Simulation summary

Crystal; Space group; System; Functional; Remark; Result; experiment
non-crystalline In2O3; -; "In atom (bonded to 5 O; 3.94 Å from the defect) at an O vacancy holding one H (charge +1; as H on metal; the missing O was bonded to 3 In; nearest metals In at 1.6 Å, In at 2.2 Å, In at 2.4 Å, In at 3.1 Å and In at 3.8 Å)"; r²SCAN; "such values missed their lab check, which had only other elements; a learned potential made the glass; includes a lasting rearrangement of the glass"; "C_Q(¹¹⁵In) 275 MHz; electric field gradient asymmetry parameter 0.63"; -
wurtzite GaN with Nd on 16.7% of the cation sites; -; stress-free, one quasi-random Ga40Nd8N48 cell; GGA-PBEsol; "the same calculation in HSE06 missed its lab check; 4f levels left out"; calculated band-gap energy (counting any defect levels) 1.52 eV; -
amorphous Al2O3 with 7.2 OH per nm²; -; "C atom (in CHO2; bonded to H and 2 O) of reacted HCOOH (split into CHO2 (on Al) and H (on O)), coverage 0.90 per nm²"; PBEsol ΔSCF on r²SCAN+rVV10 geometries; "one small patch, and a learned potential made the glass; the surface is metastable, as it has a lower form; other products may be lower; less sure, as electrons probably drifted into a level that the hole pulls down"; C 1s binding energy (referenced to the vacuum level of the adsorbate-free surface, calibrated to one measured line) 293.98 eV; -
the reaction (CH3)3CNH2* → (CH3)3CNH* + H* on N/Ti-terminated TiN(100); -; -; harmonic transition-state theory on optB88-vdW//rev-vdW-DF2; the same calculation in rev-vdW-DF2 missed its lab check on barriers; "log10 of the forward rate constant in s⁻¹ at 200 °C 2.6; log10 of the forward rate constant in s⁻¹ at 300 °C 4.3; log10 of the forward rate constant in s⁻¹ at 400 °C 5.5; log10 of the reverse rate coefficient in s⁻¹ per surface site at 300 °C, for unit coverages of the reacting species 7.6; log10 of the reactive sticking coefficient at 300 °C -3.0"; -
hydroxylated m-ZrO2(-111) with 4.5 bridging OH/nm²; -; "tetrakis(dimethylamido)hafnium adsorbed on a full inhibitor layer of ethanol (bound by EtOH + OH* → C2H5O* + H2O; 4.5 per nm²), 10 Pa gas pressure, 1.33 nm² cell"; transition-state theory on ωB97M-V//r²SCAN+rVV10; "not checked against measurements; with estimated vibrations"; log10 of the equilibrium fractional coverage of the molecular (non-dissociated) precursor state at 250 °C, ignoring its reactions -9.0; -
diamond-cubic germanium; -; point defect P_Ge, net charge +1 e; GGA-PBEsol; the host's gap nearly or wholly closes in this functional; P–Ge bond-stretching force constant (4 nearest Ge neighbours) 4.9 eV/Å²; -
moly disilicide; I4/mmm, #139; (211) surface plane, outer planes as cut: Mo/Si/Si/Mo at depths of 0.0/0.5/0.9/1.4 Å, axes: 3.2 × 3.2 × 7.9 Å; r²SCAN+rVV10//rev-vdW-DF2; not checked against measurements; electron work function 3.75 eV; MoSi2 (I4/mmm): work function 4.73 eV
amorphous InGaZnO4 quenched at 3 K/ps; -; O atom (neighbours Zn at 1.91 Å (which has 4 O), Ga at 1.92 Å (5 O), In at 2.13 Å (6 O)), melt-quench model no. 2, without defects, 1 eV smearing, energy calibration from the experimental ZnO peak position; LAK with a full core hole on r²SCAN geometries; "not checked against measurements; a learned potential made the glass"; "O K-edge absorption cross section at the 1st of 3 peaks 1.03 Mb; cross section at the 2nd of 3 maxima in the O K-edge NEXAFS 0.75 Mb; O K-edge XANES peak cross-section (peak 3 of 3) 0.60 Mb"; -